First-principles data

formula & symmetry & system & theory & remark & result & experiment \\
\hline
monoclinic GaSi$_3$C$_3$N & Pm & - & SCAN+rVV10 & - & volume per atom 10 Å³ per atom & - \\
trigonal GaAl$_3$As$_3$Sb & P3m1 & +2.4% equibiaxial strain in (0001) & DFT-HSE06 & - & volume per atom 25 Å³ per atom & - \\
MgZn7O8 & P3m1 & -1.5% biaxial strain in the (0001) plane & DFT-PBEsol & doubtful & average high-frequency dielectric constant 4.752; n$_{avg}$ (long-wavelength limit, mean over directions) 2.180 & - \\
rhombohedral Cd$_2$AlBiO$_6$ & R3 & - & PBE0+SOC & without LO-TO splitting & highest optical phonon frequency at Γ 692 1/cm & - \\
orthorhombic CdPb$_3$S$_2$Se$_2$ & Pmm2 & - & vdW-DF2 & - & volume per atom 30 Å³ per atom & - \\
monoclinic ZnPd$_2$Si$_2$ & C2/m & - & DFT-HSE06 & - & theoretical electronic band gap 0.0 eV & - \\
tetragonal PdAuIn$_4$ & P4/mmm & - & HSEsol+SOC & - & theoretical electronic band gap 0.0 eV & - \\
Ni6TaSb & Cmmm & on the lattice of Ni6BiSb & PBEsol+DMFT & - & largest persistent d-electron local moment in the paramagnet 0.085 μB; largest instantaneous d-shell moment m$_{inst}$ 1.008 μB; quasiparticle mass renormalisation 1.360 & - \\
MnP-type WP & Pnma & -2% biaxial strain in the (010) plane & DFT-HSE06 & - & theoretical electronic band gap 0.0 eV & unstrained WP (B31, Pnma): band gap = 0 eV (a metal, no gap) \\
tetragonal NaRb$_2$TeF & P4/mmm & - & PBEsol+D3(BJ) & - & theoretical min. direct gap 1.287 eV & - \\
NaAuBaTeSe & P2 & -2.4% uniaxial strain along [010], other dimensions held & DFT-r2SCAN & - & theoretical min. direct gap 2.515 eV & - \\
monoclinic Sr$_2$MnMgO$_2$Se$_2$ & Cm & - & DFT-r2SCAN & - & mass density 4.288 g/cm3; ⟨d$_{NN}$⟩ 2.206 Å; unit-cell parameter a 7.047 Å; b 4.072 Å; c-axis length 11.99 Å; ∠(a, c) of the conventional cell 90.08 deg & - \\
tetragonal Cs$_2$KOI & P4/mmm & - & DFT-PBEsol & - & lowest zone-centre optic mode frequency (negative when imaginary) 13.94 1/cm & - \\
Mo3Al & Immm & - & DFT (LDA) & - & density of states N(E) averaged over approximately E$_F$ ± 0.2 eV 0.734 states/eV per atom; mean magnitude of the group velocity on the Fermi surface 3.878 10⁵ m/s & - \\
monoclinic Cs$_2$RbInI$_4$ & P2/m & - & CAM-B3LYP & - & theoretical min. direct gap 6.419 eV & - \\
Ba4GeP & P4/mmm & +5.4% shear strain between [110] and [001] & r2SCAN+SOC & - & density of states N(E) averaged over approximately E$_F$ ± 0.2 eV 0.627 states/eV per atom; strain energy 2.694 meV/atom; shearing stress (τ) 0.403 GPa & - \\